DFT results

crystal	space group	system	functional	calculated smallest direct gap [eV]	expt.
SnCdF<sub>6</sub>	P312	with the lattice vectors of MgSnF<sub>6</sub>	HSE06	6.569	-
ferroelectric TaLiO<sub>3</sub>	R3c	+0.8% (10-10) biaxial strain	GW (G₀W₀@PBEsol)	5.503	unstrained TaLiO3 (R3c): smallest direct gap 4.9 eV (298 K)